{"formula": "Sc6PdC4", "sg": "Cmcm", "xc": "r2SCAN", "bare intraband plasma frequency ħω_p [eV]": 2.26, "minimum unscreened plasma energy over polarizations [eV]": 0.15, "energy of the lowest plasmon mode [eV]": 12.16, "solar absorptance of an opaque sample [%]": 53, "visible light transmittance of a 10 nm film [%]": 28, "width of the hyperbolic region [eV]": 0.32}
{"formula": "Zr3Rh2", "sg": "P4/mmm", "xc": "r2SCAN", "bare intraband plasma frequency ħω_p [eV]": 4.31, "minimum unscreened plasma energy over polarizations [eV]": 3.20, "energy of the lowest plasmon mode [eV]": 11.87, "−ε_1/ε_2 at 633 nm": 0.47, "solar absorptance of an opaque sample [%]": 37, "visible light transmittance of a 10 nm film [%]": 32}
{"formula": "Pd2AuBi2", "sg": "C2/m", "xc": "r2SCAN", "bare intraband plasma frequency ħω_p [eV]": 4.70, "minimum unscreened plasma energy over polarizations [eV]": 4.49, "energy of the lowest plasmon mode [eV]": 9.69, "−ε_1/ε_2 at 633 nm": 0.26, "solar absorptance of an opaque sample [%]": 34, "visible light transmittance of a 10 nm film [%]": 19}
{"formula": "TaWB3", "sg": "Cmcm", "xc": "r2SCAN", "bare intraband plasma frequency ħω_p [eV]": 5.69, "minimum unscreened plasma energy over polarizations [eV]": 3.85, "−ε_1/ε_2 at 633 nm": 0.48, "solar absorptance of an opaque sample [%]": 31, "visible light transmittance of a 10 nm film [%]": 17, "width of the hyperbolic region [eV]": 0.00}
{"formula": "BaMgAgBi2", "sg": "I-4m2", "xc": "r2SCAN+rVV10", "bare intraband plasma frequency ħω_p [eV]": 3.46, "minimum unscreened plasma energy over polarizations [eV]": 2.91, "energy of the lowest plasmon mode [eV]": 10.15, "solar absorptance of an opaque sample [%]": 56, "visible light transmittance of a 10 nm film [%]": 36, "width of the hyperbolic region [eV]": 0.00}
{"formula": "Ti3Ni4Zn2", "sg": "P-3m1", "xc": "r2SCAN", "bare intraband plasma frequency ħω_p [eV]": 2.62, "minimum unscreened plasma energy over polarizations [eV]": 2.44, "energy of the lowest plasmon mode [eV]": 14.62, "solar absorptance of an opaque sample [%]": 42, "visible light transmittance of a 10 nm film [%]": 19, "width of the hyperbolic region [eV]": 0.00}
{"formula": "Pd8Ge2Te", "sg": "C2/m", "xc": "r2SCAN", "bare intraband plasma frequency ħω_p [eV]": 4.42, "minimum unscreened plasma energy over polarizations [eV]": 3.69, "energy of the lowest plasmon mode [eV]": 15.34, "−ε_1/ε_2 at 633 nm": 0.26, "solar absorptance of an opaque sample [%]": 40, "visible light transmittance of a 10 nm film [%]": 29}
{"formula": "BaIrCuZn", "sg": "R3m", "xc": "r2SCAN", "bare intraband plasma frequency ħω_p [eV]": 4.16, "minimum unscreened plasma energy over polarizations [eV]": 2.38, "energy of the lowest plasmon mode [eV]": 9.43, "−ε_1/ε_2 at 633 nm": 0.08, "solar absorptance of an opaque sample [%]": 46, "visible light transmittance of a 10 nm film [%]": 30}
{"formula": "SrLa2InO", "sg": "P4/mmm", "xc": "r2SCAN+rVV10", "bare intraband plasma frequency ħω_p [eV]": 2.96, "minimum unscreened plasma energy over polarizations [eV]": 2.42, "energy of the lowest plasmon mode [eV]": 11.94, "−ε_1/ε_2 at 633 nm": 0.28, "solar absorptance of an opaque sample [%]": 46, "visible light transmittance of a 10 nm film [%]": 32}
{"formula": "Sc3AgAl3Sn2", "sg": "P-62m", "xc": "r2SCAN", "bare intraband plasma frequency ħω_p [eV]": 3.38, "minimum unscreened plasma energy over polarizations [eV]": 2.72, "energy of the lowest plasmon mode [eV]": 14.41, "solar absorptance of an opaque sample [%]": 45, "visible light transmittance of a 10 nm film [%]": 23, "width of the hyperbolic region [eV]": 0.00}
{"formula": "HfTa2Al2", "sg": "P4/mbm", "xc": "r2SCAN", "bare intraband plasma frequency ħω_p [eV]": 4.25, "minimum unscreened plasma energy over polarizations [eV]": 2.56, "energy of the lowest plasmon mode [eV]": 18.64, "solar absorptance of an opaque sample [%]": 48, "visible light transmittance of a 10 nm film [%]": 29, "width of the hyperbolic region [eV]": 0.00}
{"formula": "NiRh4Cu", "sg": "P4/mmm", "xc": "r2SCAN", "bare intraband plasma frequency ħω_p [eV]": 6.21, "minimum unscreened plasma energy over polarizations [eV]": 5.48, "energy of the lowest plasmon mode [eV]": 8.73, "−ε_1/ε_2 at 633 nm": 0.86, "solar absorptance of an opaque sample [%]": 22, "visible light transmittance of a 10 nm film [%]": 13}
{"formula": "UPuNiPt", "sg": "F-43m", "xc": "r2SCAN", "bare intraband plasma frequency ħω_p [eV]": 2.04, "energy of the lowest plasmon mode [eV]": 14.15, "solar absorptance of an opaque sample [%]": 39, "visible light transmittance of a 10 nm film [%]": 14, "mean imaginary part of the interband dielectric function from 800 to 2500 nm": 52}
{"formula": "Cu4AuSi", "sg": "Imma", "xc": "r2SCAN", "bare intraband plasma frequency ħω_p [eV]": 6.95, "minimum unscreened plasma energy over polarizations [eV]": 5.89, "energy of the lowest plasmon mode [eV]": 14.38, "−ε_1/ε_2 at 633 nm": 1.4, "solar absorptance of an opaque sample [%]": 23, "visible light transmittance of a 10 nm film [%]": 32}
{"formula": "inverse Heusler Mn2NiGe", "xc": "r2SCAN", "bare intraband plasma frequency ħω_p [eV]": 3.56, "energy of the lowest plasmon mode [eV]": 16.33, "solar absorptance of an opaque sample [%]": 50, "visible light transmittance of a 10 nm film [%]": 28, "mean imaginary part of the interband dielectric function from 800 to 2500 nm": 25}
{"formula": "LaMn2Al9", "sg": "P6/mmm", "xc": "r2SCAN", "bare intraband plasma frequency ħω_p [eV]": 2.54, "minimum unscreened plasma energy over polarizations [eV]": 2.09, "energy of the lowest plasmon mode [eV]": 14.99, "solar absorptance of an opaque sample [%]": 43, "visible light transmittance of a 10 nm film [%]": 19, "width of the hyperbolic region [eV]": 0.00}
{"formula": "SrPdZnSi2", "sg": "I-4m2", "xc": "r2SCAN", "bare intraband plasma frequency ħω_p [eV]": 5.15, "minimum unscreened plasma energy over polarizations [eV]": 5.03, "energy of the lowest plasmon mode [eV]": 14.28, "solar absorptance of an opaque sample [%]": 47, "visible light transmittance of a 10 nm film [%]": 37, "width of the hyperbolic region [eV]": 0.00}
{"formula": "BaCu2Zn", "sg": "R3m", "xc": "r2SCAN", "bare intraband plasma frequency ħω_p [eV]": 5.00, "minimum unscreened plasma energy over polarizations [eV]": 3.14, "energy of the lowest plasmon mode [eV]": 7.30, "−ε_1/ε_2 at 633 nm": 0.84, "solar absorptance of an opaque sample [%]": 36, "visible light transmittance of a 10 nm film [%]": 43}
{"formula": "Zr5In3S", "sg": "P63/mcm", "xc": "r2SCAN", "bare intraband plasma frequency ħω_p [eV]": 2.12, "minimum unscreened plasma energy over polarizations [eV]": 1.83, "energy of the lowest plasmon mode [eV]": 15.26, "solar absorptance of an opaque sample [%]": 48, "visible light transmittance of a 10 nm film [%]": 27, "width of the hyperbolic region [eV]": 0.00}
{"formula": "Ba3Mg2In9", "sg": "Immm", "xc": "r2SCAN", "bare intraband plasma frequency ħω_p [eV]": 3.40, "minimum unscreened plasma energy over polarizations [eV]": 2.88, "energy of the lowest plasmon mode [eV]": 10.74, "−ε_1/ε_2 at 633 nm": 0.23, "solar absorptance of an opaque sample [%]": 37, "visible light transmittance of a 10 nm film [%]": 17}
{"formula": "BaLa2YRu", "sg": "P4/mmm", "xc": "r2SCAN", "bare intraband plasma frequency ħω_p [eV]": 2.81, "energy of the lowest plasmon mode [eV]": 9.87, "solar absorptance of an opaque sample [%]": 43, "visible light transmittance of a 10 nm film [%]": 24, "width of the hyperbolic region [eV]": 0.00, "mean imaginary part of the interband dielectric function from 800 to 2500 nm": 31}
{"formula": "Mg2Ru5AlP2", "sg": "P4/mbm", "xc": "r2SCAN", "bare intraband plasma frequency ħω_p [eV]": 3.67, "minimum unscreened plasma energy over polarizations [eV]": 2.94, "energy of the lowest plasmon mode [eV]": 21.38, "solar absorptance of an opaque sample [%]": 48, "visible light transmittance of a 10 nm film [%]": 33, "width of the hyperbolic region [eV]": 0.00}
{"formula": "Sc2Cu4Ga3Al", "sg": "P-4m2", "xc": "r2SCAN", "bare intraband plasma frequency ħω_p [eV]": 5.93, "minimum unscreened plasma energy over polarizations [eV]": 5.58, "energy of the lowest plasmon mode [eV]": 14.37, "−ε_1/ε_2 at 633 nm": 0.36, "solar absorptance of an opaque sample [%]": 36, "visible light transmittance of a 10 nm film [%]": 37}
{"formula": "MnRh4Ir", "sg": "Cmmm", "xc": "r2SCAN", "bare intraband plasma frequency ħω_p [eV]": 5.67, "minimum unscreened plasma energy over polarizations [eV]": 4.63, "energy of the lowest plasmon mode [eV]": 9.12, "−ε_1/ε_2 at 633 nm": 0.57, "solar absorptance of an opaque sample [%]": 24, "visible light transmittance of a 10 nm film [%]": 10}